Simulation summary

ωB97M-V/SMD//B3LYP-D4 gives the aqueous-phase reaction between HOCl and SiH3(GeH3) forming HCl and GeH2(OH)(SiH3) (1 mol dm⁻³ in pure water, undissociated forms, no explicit solvent) (remark: checked against only a few measurements) a Gibbs energy of reaction at 25 °C of -266.6 kJ/mol and an electronic energy of reaction of -272.6 kJ/mol.
ωB97M-V/SMD//B3LYP-D4 predicts that the aq. reaction forming SiF(OH)3 plus SiH(GeH3)(SiH3)2 from HF plus Si(OH)3(Si(GeH3)(SiH3)2) (1 mol dm⁻³ in pure water, undissociated forms, no explicit solvent) (remark: checked against only a few measurements; the continuum hydrates HF too weakly) has a Gibbs energy of reaction at 25 °C of -149.5 kJ/mol and an electronic energy of reaction of -132.8 kJ/mol.
PBE0-D3(BJ)/SMD//B3LYP-D4 predicts that the aqueous reaction CH3C(O)OOH + GeH2F(SiH3) → CH3COOH + GeH2F(OSiH3) (undissociated molecules at 1 mol/L in pure water, no explicit solvent) (remark: checked against only a few measurements) has a Gibbs energy of reaction at 25 °C of -427.1 kJ/mol.
PBE0-D3(BJ)/SMD//B3LYP-D4 predicts that the aqueous-phase reaction between S(O)2(OH)(OOH) and SiH(SiH3)2(OSiH3) forming H2SO4 and SiH(SiH3)(OSiH3)2 (1 mol dm⁻³ in pure water, undissociated forms, no explicit solvent) (remark: checked against only a few measurements) has a Gibbs energy of reaction at 25 °C of -523.1 kJ/mol.
DLPNO-CCSD(T)/CBS//B3LYP-D4 plus ωB97M-V/SMD solvation predicts that the aqueous-phase reaction between Si(OH)2(NH2)2 and H2O2 forming NH3 and Si(OH)2(NH2)(OOH) (1 mol dm⁻³ in pure water, undissociated forms, no explicit solvent) (remark: checked against only a few measurements) has a Gibbs energy of reaction at 25 °C of -27.7 kJ/mol.
LC-ωPBE-D3(BJ)/SMD//B3LYP-D4 predicts that the aqueous-phase reaction between CH3C(O)OOH and Si(OH)3(SiF3) forming CH3COOH and Si(OH)3(OSiF3) (1 mol dm⁻³ in pure water, undissociated forms, no explicit solvent) (remark: checked against only a few measurements) has a Gibbs energy of reaction at 25 °C of -573.3 kJ/mol.
DLPNO-CCSD(T)/CBS//B3LYP-D4 plus ωB97M-V/SMD solvation predicts that the aqueous reaction H3PO4 + Sn(OH)3(OSnF(OH)2) → SnF(OH)2(OP(O)(OH)2) + Sn(OH)4 (undissociated molecules at 1 mol/L in pure water, no explicit solvent) (remark: checked against only a few measurements) has a Gibbs energy of reaction at 25 °C of -3.0 kJ/mol.
ωB97M-V/SMD//B3LYP-D4 gives the aqueous-phase reaction between H2O and Si(OH)3(OGeF3) forming Si(OH)4 and GeF3(OH) (1 mol dm⁻³ in pure water, undissociated forms, no explicit solvent) (remark: checked against only a few measurements) a Gibbs energy of reaction at 25 °C of -10.5 kJ/mol and an electronic energy of reaction of 7.1 kJ/mol.
ωB97M-V/SMD//B3LYP-D4 predicts that the aqueous-phase reaction between Si(OH)2(NH2)(NHSiH3) and H2O2 forming SiH3(NH2) and Si(OH)2(NH2)(OOH) (1 mol dm⁻³ in pure water, undissociated forms, no explicit solvent) (remark: checked against only a few measurements) has a Gibbs energy of reaction at 25 °C of -18.3 kJ/mol and an electronic energy of reaction of -13.6 kJ/mol.
DLPNO-CCSD(T)/CBS//B3LYP-D4 plus ωB97M-V/SMD solvation gives the aqueous-phase reaction between HF and Si(OH)(GeH3)3 forming SiF(GeH3)3 and H2O (1 mol dm⁻³ in pure water, undissociated forms, no explicit solvent) (remark: checked against only a few measurements; the continuum hydrates HF too weakly) a Gibbs energy of reaction at 25 °C of -30.8 kJ/mol.
ωB97M-V/C-PCM//B3LYP-D4 predicts that the aqueous-phase reaction between H2O and Zn(OH)(SH)(H2O)2 forming H2S and Zn(OH)2(H2O)2 (1 mol dm⁻³ in pure water, undissociated forms, no explicit solvent) (remark: checked against only a few measurements) has a Gibbs energy of reaction at 25 °C of 52.8 kJ/mol.
LC-ωPBE-D3(BJ)/SMD//B3LYP-D4 predicts that the aqueous-phase reaction between HCl and ZrF3(NH2) forming NH3 and ZrF3Cl (1 mol dm⁻³ in pure water, undissociated forms, no explicit solvent) (remark: checked against only a few measurements) has a Gibbs energy of reaction at 25 °C of -84.7 kJ/mol.
DLPNO-CCSD(T)/CBS//B3LYP-D4 plus ωB97M-V/SMD solvation predicts that the aqueous-phase reaction between Br2 and AlCl2(PH2)(H2O) forming PH2Br and AlBrCl2(H2O) (1 mol dm⁻³ in pure water, undissociated forms, no explicit solvent) (remark: checked against only a few measurements) has a Gibbs energy of reaction at 25 °C of -228.1 kJ/mol.
DLPNO-CCSD(T)/CBS//B3LYP-D4 plus ωB97M-V/SMD solvation gives the aqueous-phase reaction between HF and Cd(OH)(SH)(H2O)2 forming H2S and CdF(OH)(H2O)2 (1 mol dm⁻³ in pure water, undissociated forms, no explicit solvent) (remark: checked against only a few measurements; the continuum hydrates HF too weakly) a Gibbs energy of reaction at 25 °C of 27.2 kJ/mol.
r²SCAN-D4/SMD//B3LYP-D4 predicts that the aqueous reaction H2O2 + GeH2F(SiH3) → H2O + GeH2F(OSiH3) (undissociated molecules at 1 mol/L in pure water, no explicit solvent) (remark: checked against only a few measurements) has a Gibbs energy of reaction at 25 °C of -438.1 kJ/mol.
DLPNO-CCSD(T)/CBS//B3LYP-D4 plus ωB97M-V/SMD solvation predicts that the aqueous-phase reaction between HCl and Ti(OH)3(NHTiF3) forming TiF3Cl and Ti(OH)3(NH2) (1 mol dm⁻³ in pure water, undissociated forms, no explicit solvent) (remark: checked against only a few measurements) has a Gibbs energy of reaction at 25 °C of -105.4 kJ/mol.
LC-ωPBE-D3(BJ)/SMD//B3LYP-D4 gives the aqueous reaction HF + H16Ge10 (SMILES [GeH2]1[GeH]2[GeH2][GeH]3[GeH2][GeH]1[GeH2][GeH]([GeH2]2)[GeH2]3) → H17FGe10 (SMILES [F][GeH2][GeH]1[GeH2][GeH]2[GeH2][GeH2][GeH2][GeH]([GeH2]1)[GeH2]2) (1 mol dm⁻³ in pure water, undissociated forms, no explicit solvent) (remark: checked against only a few measurements; the continuum hydrates HF too weakly) a Gibbs energy of reaction at 25 °C of 20.1 kJ/mol.
ωB97M-V/C-PCM//B3LYP-D4 predicts that the aqueous-phase reaction between CH3C(O)OOH and SiF3(AsH2) forming CH3COOH and SiF3(OAsH2) (1 mol dm⁻³ in pure water, undissociated forms, no explicit solvent) (remark: checked against only a few measurements) has a Gibbs energy of reaction at 25 °C of -386.7 kJ/mol.
r²SCAN-D4/SMD//B3LYP-D4 predicts that the aqueous reaction NH2OH + H16O2Si10 (SMILES O[Si]1(O)[SiH]2[SiH2][SiH]3[SiH2][SiH]([SiH2]2)[SiH2][SiH]1[SiH2]3) → H19NO3Si10 (SMILES NO[Si](O)(O)[SiH]1[SiH2][SiH]2[SiH2][SiH2][SiH2][SiH]([SiH2]2)[SiH2]1) (undissociated molecules at 1 mol/L in pure water, no explicit solvent) (remark: checked against only a few measurements) has a Gibbs energy of reaction at 25 °C of -62.7 kJ/mol.
PBE0-D3(BJ)/SMD//B3LYP-D4 gives the aqueous reaction H2O2 + Ge(GeH3)(OGeH3)3 → H2O + Ge(OGeH3)4 (undissociated molecules at 1 mol/L in pure water, no explicit solvent) (remark: checked against only a few measurements) a Gibbs energy of reaction at 25 °C of -352.3 kJ/mol.
ωB97M-V/C-PCM//B3LYP-D4 predicts that H3PO4 + AlCl2(SbH2)(H2O) → P(O)(OH)2(OAlCl2(H2O)) + SbH3 in water (1 mol dm⁻³ in pure water, undissociated forms, no explicit solvent) (remark: checked against only a few measurements) has a Gibbs energy of reaction at 25 °C of -120.2 kJ/mol.
r²SCAN-D4/SMD//B3LYP-D4 predicts that the aqueous-phase reaction between HF and SiF3(CH2Cl) forming CH3Cl and SiF4 (1 mol dm⁻³ in pure water, undissociated forms, no explicit solvent) (remark: checked against only a few measurements; the continuum hydrates HF too weakly) has a Gibbs energy of reaction at 25 °C of -130.0 kJ/mol.
LC-ωPBE-D3(BJ)/SMD//B3LYP-D4 predicts that the aqueous-phase reaction between HOCl and Ge(OH)(GeH3)3 forming HCl and Ge(OH)(GeH3)2(OGeH3) (1 mol dm⁻³ in pure water, undissociated forms, no explicit solvent) (remark: checked against only a few measurements) has a Gibbs energy of reaction at 25 °C of -280.7 kJ/mol.
ωB97M-V/SMD//B3LYP-D4 gives the aqueous reaction SiF3(N(CH3)(SiH3)) + H2O → SiH3(NHCH3) + SiF3(OH) (undissociated molecules at 1 mol/L in pure water, no explicit solvent) (remark: checked against only a few measurements) a Gibbs energy of reaction at 25 °C of -34.7 kJ/mol and an electronic energy of reaction of -18.4 kJ/mol.